We ran B3LYP-D4/C-PCM with 12 explicit outer waters on aqueous [Ce(OH)3(H2O)3] (octahedral, doublet) and found that its mean bond length ⟨Ce–OH⟩ is 2.345 Å, its average Ce–Ow bond distance is 2.634 Å, its count of donated hydrogen bonds to outer-sphere water is 7 and its number of H-bonds accepted from outer-shell waters is 6.
We ran transition-state theory on rev-vdW-DF2//r2SCAN+rVV10 on tetrakis(dimethylamido)hafnium adsorbed on a full inhibitor layer of benzotriazole (bound by benzotriazole → C6H5N3*; 2.0 per nm²) on clean W(110) (1.48 nm² cell) (remark: not checked against measurements; with estimated vibrations) and found that its Arrhenius desorption activation energy of the intact molecule at 250 °C is 0.83 eV, its log10 of the first-order rate constant for molecular desorption in s⁻¹ at 150 °C is 9.2, its log10 of the first-order rate constant for molecular desorption in s⁻¹ at 250 °C is 11.1 and its log10 of the first-order rate constant for molecular desorption in s⁻¹ at 350 °C is 12.4.
When an unsaturated bond on Ge coordinated by three O atoms close to where nitrided GeO2 meets the Ge(001) surface (5.1 Å into the amorphous GeO2 from interface 1, total charge 0, reaction: Ge• + H2 → Ge-H + H) is calculated with HSE (remark: one path at one site in one model; a doubtful saddle; no saddle lies above both ends; not checked against measurements), the forward reaction barrier is 0.94 eV.
When the Zr_Si defect in beta-trisilicon tetranitride (in the growth that favours it most, with chemical potentials relative to the elements of -2.88 eV for Zr and -1.6 eV for Si) is calculated with r2SCAN with HSE06 band edges (remark: not checked against measurements), the ΔEf(q = 0) with the Fermi energy at the VBM is 2.09 eV, the ΔEf(q = -1) with the Fermi energy at the VBM is 6.64 eV, the ΔEf(q = -2) with the Fermi energy at the VBM is 11.84 eV and the defect formation energy with EF halfway between the VBM and CBM is 2.09 eV.